{"formula": "ceria (CeO2)", "case": "N at an interstitial site (N_i)", "xc": "r2SCAN with HSE06 band edges", "remark": "a lower state may be missing; a further charge may be stable", "most positive stable charge state [e]": 3}
{"formula": "anatase TiO2", "sg": "I4_1/amd, No. 141", "case": "Li at an interstitial site (Li_i)", "xc": "DD-RSH-CAM", "remark": "a lower state may be missing; this method missed its lab check", "most positive stable charge state [e]": 1, "minimum stable charge state [e]": 0.00}
{"formula": "zinc-blende InSb", "case": "Cr at an interstitial site (Cr_i)", "xc": "HSE06 hybrid DFT", "remark": "a lower state may be missing; a further charge may be stable; this method missed its lab check", "most positive stable charge state [e]": 1, "minimum stable charge state [e]": 0.00}
{"formula": "GaInZnO4", "sg": "R3m, No. 160", "case": "Na substitutional on Zn (Na_Zn)", "xc": "r2SCAN with HSE06 band edges", "remark": "a further charge may be stable; this method missed its lab check", "most positive stable charge state [e]": 0.00, "minimum stable charge state [e]": -1}
{"formula": "rhombohedral MoS2", "case": "Y substitutional on Mo (Y_Mo)", "xc": "r2SCAN+rVV10 with HSE06 band edges", "remark": "this method missed its lab check", "most positive stable charge state [e]": 0.00}
{"formula": "rhombohedral YOF", "sg": "R-3m", "case": "As on F's site", "xc": "DD-RSH-CAM", "remark": "a further charge may be stable", "most positive stable charge state [e]": 4, "minimum stable charge state [e]": -2}
{"formula": "diamond-cubic Ge", "case": "substitutional Be (Be_Ge)", "xc": "DD-RSH-CAM", "remark": "a further charge may be stable; this method missed its lab check", "most positive stable charge state [e]": 0.00, "minimum stable charge state [e]": -2}
{"formula": "wurtzite CdS", "case": "Si at an interstitial site (Si_i)", "xc": "HSE06 hybrid DFT", "remark": "a further charge may be stable; a lower state may be missing; the guest may have taken a host atom's site; this method missed its lab check", "most positive stable charge state [e]": 4}